cubic ZnCu$_{7}$ in Fm$\bar{3}$m, no. 225 by rVV10 → E$_{form}$ -0.03 eV/atom
orthorhombic Pb$_{2}$SeTe in Pmn2$_{1}$, no. 31 by r2SCAN (remark: doubtful: it includes the strain energy of another functional's geometry) → E$_{form}$ -0.57 eV/atom
cubic MgMnIrPt in F$\bar{4}$3m, no. 216 by RPA@PBEsol (remark: not the ground state; doubtful: it includes the strain energy of another functional's geometry) → E$_{form}$ -0.47 eV/atom
B₂Ru₃U in P6/mmm by LDA (remark: doubtful: it includes the strain energy of another functional's geometry) → E$_{form}$ -0.40 eV/atom
trigonal TiSnPtS$_{6}$ in P3m1, no. 156 by r²SCAN+rVV10 → E$_{form}$ -0.87 eV/atom
rhombohedral VWO$_{2}$ in R$\bar{3}$m, no. 166 by PBEsol → E$_{form}$ -1.57 eV/atom
tetragonal Ti$_{2}$InGe in P4/mmm, no. 123 by PET-OMAD-S (machine-learned potential) → E$_{form}$ -0.38 eV/atom
orthorhombic Zn$_{2}$HgS$_{2}$Te in Imm2, no. 44 by LDA (remark: doubtful: it includes the strain energy of another functional's geometry) → E$_{form}$ -0.53 eV/atom
orthorhombic CsKAs$_{3}$ in Fmmm, no. 69 by TPSS (remark: doubtful: it includes the strain energy of another functional's geometry) → E$_{form}$ -0.46 eV/atom
Cr2Co in Fd-3m by PBEsol → E$_{form}$ 0.27 eV/atom
HfTi2Fe3Co3Ga3 in Imm2 by HSE06 → E$_{form}$ -0.18 eV/atom
rhombohedral Ti$_{4}$NbCN$_{4}$ in R3m, no. 160 by r2SCAN → E$_{form}$ -1.65 eV/atom
C24H15F6O8PTe8 in P-1 by rVV10 → E$_{form}$ -0.36 eV/atom
cubic Pt$_{3}$Au in Pm$\bar{3}$m, no. 221 by PBEsol → E$_{form}$ 0.06 eV/atom
rhombohedral Sc$_{4}$Ag$_{2}$InAl in R$\bar{3}$m, no. 166 by PET-OMat-S (machine-learned potential) → E$_{form}$ -0.37 eV/atom
trigonal Ta$_{3}$Mn$_{8}$Zn in P3m1, no. 156 by MACE-MPA-0 (machine-learned potential) → E$_{form}$ -0.20 eV/atom